crystal, space group, case, theory, remark, result
c-silicon, -, "Rhᵢ defect, charge +1, spin 1, about Td symmetry, nucleus: Si with 4 Si at 2.35 to 2.36 Å, 4.54 Å from the atom with the most spin, mean of 12 alike", r2SCAN on HSE06 geometries, -, Voronoi spin population of the atom 0.021 electrons
InGaZnO4, P2/m, "vacancy of In next to interstitial H, with its cations ordered, on the In site with 6 O neighbours at a mean 2.19 Å, net spin 2 μB at charge +2 and 1 μB at charge +1", HSE06 + one-dimensional multiphonon theory, "the same atoms are lower as another defect; one vibration describes it poorly; other routes probably dominate; such values missed their lab check badly, and real capture can be far faster", "σ_p (direct multiphonon, 300 K, q = +1) 3.2e-23 cm²; σ_p (direct multiphonon, 450 K, q = +1) 5e-22 cm²; hole trapping coefficient at 300 K via direct multiphonon emission, trap charge state +1 prior to capture 2.6e-16 cm³/s; activation energy of the hole capture cross section near 300 K for charge state +1 0.20 eV"
Bi on Nb's site in amorphous Ni60Nb40, -, mean over sites, RPBE on r2SCAN geometries, not checked against measurements; a learned potential made the glass; only 1 site gave a value; sites were chosen for an easy hop of the host's atom, impurity–vacancy binding energy with a neighboring V_Nb (positive values mean attraction) 0.13 eV
diamond-cubic germanium, -, "S_Ge-B_Ge, at the measured lattice, charge +1, C3v symmetry", r²SCAN, -, "average B–Ge bond length (3 bonds of the defect B, 64-site supercell, single k-point) 2.085 Å; average S–Ge bond length (3 bonds of the defect S, 64-site supercell, single k-point) 2.426 Å; net spin magnetic moment 0 μ_B"
TiN(100) with Br in place of one Ti atom 2.2 Å below the surface, -, -, RPBE on rescaled rev-vdW-DF2 geometries, "the same calculation in rev-vdW-DF2 missed its lab check on pure metals; metastable, as a structure with a displaced host atom lies over 1 eV lower", "reaction energy for substituting Br for Ti, consuming HBr(g) and yielding ½ H₂(g) and Ti(s) 10.73 eV; segregation energy relative to the equivalent site 4.2 Å below the surface (negative if this site is favored) 0.75 eV"
a single Au adatom on bare monoclinic HfO2(-111), -, -, HSE06//r2SCAN+rVV10, the same calculation in r2SCAN+rVV10 missed its lab check on barriers, hopping barrier along the easiest diffusion direction 0.288 eV; second-lowest directional hopping barrier for surface diffusion 0.335 eV
reaction Ti(N(CH3)2)3Cp(g) + 2/3 Si3H8(g) → TiSi2(s) + CpH(g) + 3 CH3NCH2(g) + 11/3 H2(g), -, -, ωB97M(2) with measured sublimation enthalpies and rev-vdW-DF2's formation energy of the solid, the same calculation in ωB97M-V missed its lab check, Δ_rH(298 K) 3.13 eV
activated complex in the gas-phase protolytic reaction WBr₅ + HN(CH₃)₂ → W(N(CH₃)₂)Br₄ + HBr, -, doublet path, ωB97X-D3(BJ), -, length of the breaking W–Br bond 2.82 Å; breaking-bond W-Br MBO 0.46; length of the breaking H–N bond 1.58 Å; breaking-bond H-N MBO 0.16; incipient W–N bond distance 2.00 Å; W–N Mayer bond order (forming bond) 0.99
adlayer of chd on Al/Ru-terminated RuAl(110), -, "1.01 nm² cell, chd: 1,3-cyclohexadiene", RPBE//rev-vdW-DF2, not checked against measurements, "coverage-averaged adsorption energy at 1.0/nm², per adsorbate, negative when stable -0.72 eV; coverage-averaged adsorption energy at 2.0/nm², per adsorbate, negative when stable -0.59 eV; coverage-averaged adsorption energy at 3.0/nm², per adsorbate, negative when stable 0.03 eV; coverage-averaged adsorption energy at 3.9/nm², per adsorbate, negative when stable 0.49 eV"
"amorphous mixed oxide of indium, gallium and zinc in the atomic proportions 2:1:1", -, metal with the most spin at an O vacancy holding one H (charge 0; with one electron trapped on metals), r²SCAN, not checked against measurements; a learned potential made the glass; this method's Ga and In couplings were 30 to 70% too small in two measured radicals; the isotropic part lacks core polarization; such forms are almost never the stable ones; most sites may ionize in a larger cell, "¹¹⁵In isotropic hfc, average over 7 sites occupied by In 3488 MHz; ¹¹⁵In contact hyperfine constant (min over sites where that atom is In, N = 7) 1586 MHz; highest ¹¹⁵In Fermi contact hyperfine coupling over 7 sites where the metal in question is In 7224 MHz; 1σ dispersion of A_iso(¹¹⁵In) among 7 sites where that is In 2110 MHz"
"α-cristobalite SiO₂(101), reconstructed and bearing NH₂, with 4.9 NH₂ nm⁻² replaced by F", -, 1.63 nm² cell, HSE06//r2SCAN+rVV10, "a rebuilt layer, which a real surface needn't reach; the surface is metastable, as it has a lower form", highest occupied state of the slab's upper half relative to the vacuum level -10.07 eV; conduction band minimum of the slab's upper half relative to vacuum -1.78 eV
the aqueous oxidation of the Si-Si bond of SiF3-SiH2SiH3 (a cluster model of silicon) by H2O2, -, "3 further explicit waters, etchant at 1 mol/L, multistep oxidation", DLPNO-CCSD(T)/CBS//B3LYP-D4 plus ωB97M-V/SMD solvation, this method missed its lab check, "largest free energy barrier at 25 °C measured from the reactants or any preceding minimum 61.0 kJ mol⁻¹; log10 k (Eyring, per bond, k in s⁻¹, 25 °C, 1 M etchant) 2.1"